| formula | system | method | remark | result |
|---|---|---|---|---|
| reaction Ru(CH3)Cp(CO)2* → RuCp(CO)2* + CH3* on Ru(0001) precovered with 7.5 NH per nm² | 1.59 nm² cell | harmonic transition-state theory on r2SCAN+rVV10//rev-vdW-DF2 | the same calculation in rev-vdW-DF2 missed its lab check on clean surfaces' barriers; the layer has a lower arrangement that the search missed; may be too fast, as any rise to the separated fragments isn't counted | log10 of the forward rate constant in s⁻¹ (200 °C) 1.7; log10 of the forward rate constant in s⁻¹ (300 °C) 3.7; log10 of the forward rate constant in s⁻¹ (400 °C) 5.1; log10 of the reaction probability per collision from the gas (300 °C, if the layer doesn't block it) 0.0 |
| β-Si₃N₄ (101̄0) surface without adsorbates | surface N atom (bonded to 3 Si, and to Al of the adsorbate; level with the adsorbate-free surface's top heavy atom) beside reacted AlCl3 (split into AlCl (on N) and 2 × Cl (on Si)), coverage 0.76 per nm² | PBEsol ΔSCF on r2SCAN+rVV10 geometries | its lab check passed, but had no case like this; other products may be lower | core-level N 1s binding energy (from the vacuum level of the adsorbate-free surface, calibrated to one measured line) 404.43 eV; core-level N 1s binding-energy shift (relative to the substrate's own line) 0.77 eV |